Computed values

crystal; symmetry; method; remark; magnetization M [μ_B/atom]
La2MoO6; I41/acd, No. 142; r²SCAN+U; -; 0.0
Ac5Ir2O12; C2/m, No. 12; r²SCAN; -; 0.0
Y3GaO6; Ia-3, No. 206; r²SCAN; -; 0.0
Al16Ti7TcO40; Fmm2, No. 42; r²SCAN; the magnetic order is undecided; 0.0
CaIn2O4; Fd-3m, No. 227; HSEsol; -; 0.0
anti-K2NiF4-type Ca4Sb2O; -; r²SCAN; -; 0.0
Ti2VO6; P42/mnm; r²SCAN+U+rVV10; -; 0.0
Sc2SiS; I41/amd, No. 141; HSE; -; 0.0
CaFeO(AsO4); P-1, No. 2; r²SCAN+U; -; 0.0
Pb8RhSn7Te16; P1, No. 1; r²SCAN+rVV10; -; 0.0
Sc3Sb2Se; C2/m; r²SCAN; -; 0.0
AgMgF3; Pnma; r²SCAN; -; 0.0
Sc3MgIr4; Im-3m, No. 229; r²SCAN; -; 0.0
TiV6W5; Immm; r²SCAN; the magnetic order is undecided; 0.1
CdAs2; I4122, No. 98; r²SCAN; -; 0.0
NaAg15Ga16Te8S24; P1; r²SCANh; -; 0.0